First-principles data

Calculations on a Zn atom (bonded to 4 O; 2.70 Å from the defect) at interstitial H (charge +1; as a hydroxyl; nearest metals Zn at 2.5 Å, Zn at 2.7 Å, In at 2.7 Å, Zn at 2.7 Å and Ga at 2.8 Å) in amorphous In-Ga-Zn-O (In:Ga:Zn = 1:3:6) with r2SCAN (remark: such values missed their lab check; a learned potential made the glass; includes a lasting rearrangement of the glass) yield a ⁶⁷Zn C_Q of -21.7 MHz and an EFG asymmetry parameter η of 0.51. Calculations on a Zn atom (bonded to 4 O; 3.96 Å from the defect) at an O vacancy holding two H (charge +2; as one H on metal and a hydroxyl; the missing O was bonded to 3 In and 1 Zn; nearest metals Zn at 1.9 Å, In at 2.0 Å, In at 2.3 Å, In at 2.9 Å and Zn at 3.7 Å) in amorphous In-Ga-Zn-O (In:Ga:Zn = 1:1:2) with r2SCAN (remark: such values missed their lab check; a learned potential made the glass) yield a ⁶⁷Zn C_Q of 25.5 MHz and an EFG asymmetry parameter η of 0.65. Calculations on a Zn atom (bonded to 5 O; 3.64 Å from the defect) at an O vacancy (charge 0; the missing O was bonded to 3 In and 1 Zn; nearest metals In at 2.0 Å, In at 2.4 Å, Zn at 2.6 Å, In at 2.8 Å and Zn at 3.4 Å) in amorphous In-Zn-O with In:Zn = 1:1 with HSE06 on r²SCAN geometries (remark: such values missed their lab check; a learned potential made the glass) yield a ⁶⁷Zn C_Q of 8.6 MHz. Calculations on a Zn atom (bonded to 4 O; 2.46 Å from the defect) at an O vacancy (charge 0; the missing O was bonded to 2 Ga and 1 Zn; nearest metals Ga at 1.6 Å, Ga at 1.8 Å, Zn at 2.5 Å, Ga at 3.0 Å and Ga at 3.3 Å) in amorphous Ga-Zn-O with Ga:Zn = 5:1 with HSE06 on r²SCAN geometries (remark: such values missed their lab check; a learned potential made the glass) yield a ⁶⁷Zn C_Q of 25.9 MHz. With r2SCAN, we obtain for a Zn atom (bonded to 4 O at 1.97 to 2.05 Å) in amorphous In-Ga-Zn-O (In:Ga:Zn = 5:1:6) (defect-free, quenched sample 2) (remark: such values missed their lab check; a learned potential made the glass) a ⁶⁷Zn C_Q of 16.6 MHz and an EFG asymmetry parameter η of 0.65. With HSE06 on r²SCAN geometries, we obtain for a Zn atom (bonded to 3 O; to 4 O without the defect; 2.57 Å from the defect) at an O vacancy holding one H (charge -1; as H on metal; the missing O was bonded to 1 Ga and 2 Zn; nearest metals Ga at 1.8 Å, Zn at 2.1 Å, Zn at 2.6 Å, In at 2.9 Å and Ga at 3.1 Å) in underdense amorphous InGaZnO₄ of density 5.53 g/cm³ (remark: such values missed their lab check; a learned potential made the glass; the structure isn't a minimum in HSE06; it may ionize in a larger cell; metals trap two of the electrons, and in HSE06 such forms are almost never as stable as charge +1; includes a lasting rearrangement of the glass) a ⁶⁷Zn C_Q of 50.3 MHz. With r2SCAN, we obtain for a Zn atom (bonded to 4 O; 3.53 Å from the defect) at an O vacancy holding one H (charge +1; as H on metal; the missing O was bonded to 4 Zn; nearest metals Zn at 1.8 Å, Zn at 2.0 Å, Zn at 2.5 Å, Zn at 3.0 Å and Ga at 3.0 Å) in amorphous Ga-Zn-O with Ga:Zn = 1:2 (remark: such values missed their lab check; a learned potential made the glass) a ⁶⁷Zn C_Q of 13.9 MHz and an EFG asymmetry parameter η of 0.77. Calculations on a Zn atom (bonded to 4 O; 3.90 Å from the defect) at an O vacancy holding two H (charge +2; as one H on metal and a hydroxyl; the missing O was bonded to 3 In and 1 Zn; nearest metals In at 2.0 Å, In at 2.5 Å, In at 2.6 Å, Zn at 2.6 Å and In at 3.6 Å) in amorphous In-Ga-Zn oxide (In:Ga:Zn = 5:1:3) with HSE06 on r²SCAN geometries (remark: such values missed their lab check; a learned potential made the glass) yield a ⁶⁷Zn C_Q of 25.6 MHz. With LAK on r²SCAN geometries, we obtain for a Zn atom (bonded to 4 O; 3.70 Å from the defect) at an O vacancy holding one H (charge +1; as H on metal; the missing O was bonded to 3 In and 1 Ga; nearest metals Ga at 1.8 Å, In at 2.4 Å, In at 2.5 Å, In at 2.5 Å and Ga at 3.6 Å) in amorphous In-Ga-Zn-O (In:Ga:Zn = 2:1:2) (remark: such values missed their lab check; a learned potential made the glass) a ⁶⁷Zn C_Q of -25.6 MHz. Calculations on a Zn atom (bonded to 4 O at 1.94 to 2.02 Å) (the highest in coupling of 3 such) in amorphous In-Zn-O with In:Zn = 1:3 (defect-free, quenched sample 4) with HSE06 on r²SCAN geometries (remark: such values missed their lab check; a learned potential made the glass) yield a ⁶⁷Zn C_Q of 22.4 MHz. With r2SCAN, we obtain for a Zn atom (bonded to 4 O at 1.92 to 2.01 Å) in amorphous In-Ga-Zn-O (In:Ga:Zn = 1:3:2) (defect-free, quenched sample 4) (remark: such values missed their lab check; a learned potential made the glass) a ⁶⁷Zn C_Q of 14.8 MHz and an EFG asymmetry parameter η of 0.17. Calculations on a Zn atom (bonded to 5 O; to 4 O without the defect; 3.22 Å from the defect) at an O vacancy (charge 0; the missing O was bonded to 3 In and 1 Ga; nearest metals In at 1.5 Å, In at 1.9 Å, Ga at 2.4 Å, In at 2.8 Å and Zn at 3.2 Å) in amorphous In-Ga-Zn-O (In:Ga:Zn = 2:1:1) with r2SCAN (remark: such values missed their lab check; a learned potential made the glass; includes a lasting rearrangement of the glass) yield a ⁶⁷Zn C_Q of 18.4 MHz and an EFG asymmetry parameter η of 0.70. Calculations on a Zn atom (bonded to 4 O at 1.94 to 2.08 Å) in amorphous In-Ga-Zn oxide (In:Ga:Zn = 4:2:3) (defect-free, quenched sample 6) with LAK on r²SCAN geometries (remark: such values missed their lab check; a learned potential made the glass) yield a ⁶⁷Zn C_Q of -21.1 MHz. Calculations on a Zn atom (bonded to 3 O at 1.85 to 1.98 Å) in amorphous Ga-Zn-O with Ga:Zn = 1:5 (defect-free, quenched sample 2) with LAK on r²SCAN geometries (remark: such values missed their lab check; a learned potential made the glass) yield a ⁶⁷Zn C_Q of 50.1 MHz. With LAK on r²SCAN geometries, we obtain for a Zn atom (bonded to 4 O; 2.15 Å from the defect) at an O vacancy (charge +2; the missing O was bonded to 1 In, 1 Ga and 2 Zn; nearest metals Ga at 2.0 Å, Zn at 2.1 Å, Zn at 2.6 Å, In at 2.7 Å and Zn at 3.2 Å) in amorphous In-Ga-Zn-O (In:Ga:Zn = 1:1:4) (remark: such values missed their lab check; a learned potential made the glass; includes a lasting rearrangement of the glass) a ⁶⁷Zn C_Q of 36.4 MHz. Calculations on a Zn atom (bonded to 4 O at 1.92 to 2.05 Å) in amorphous In-Zn-O with In:Zn = 2:1 (defect-free, quenched sample 1) with r2SCAN (remark: such values missed their lab check; a learned potential made the glass) yield a ⁶⁷Zn C_Q of -19.2 MHz and an EFG asymmetry parameter η of 0.79.